{"formula": "gallium aluminum oxide GaAlO3", "sg": "#146", "case": "+1.5% biaxial strain in the (0001) plane", "xc": "GGA-PBE", "lattice constant a [Å]": 5.070, "lattice constant c [Å]": 13.55, "density [g/cm³]": 4.780, "mean distance to the nearest neighbour [Å]": 1.916, "shortest distance from O to its first shell of neighbours [Å]": 1.884, "longest distance from O to its first shell of neighbours [Å]": 2.225}
{"formula": "TiAs (titanium arsenide)", "sg": "#225", "xc": "r²SCAN", "density of states within about 0.2 eV of the Fermi level [states/eV per atom]": 0.764, "mean Fermi velocity [10⁵ m/s]": 4.502, "shear modulus (Hill average) [GPa]": 72.93, "Young's modulus (Hill average) [GPa]": 183.1, "elastic constant C11 [GPa]": 291.9, "elastic constant C12 [GPa]": 41.16}
{"formula": "lithium copper arsenide Li2CuAs", "sg": "#225", "xc": "DFT-LDA", "lowest optical phonon at the zone centre (negative if imaginary) [cm⁻¹]": 73.11}
{"formula": "CaSnO3 (calcium tin oxide)", "sg": "#160", "xc": "PBE+D3(BJ)", "remark": "doubtful: it includes the strain energy of another functional's geometry", "energy relative to the Pm-3m structure [meV/atom]": -15.39}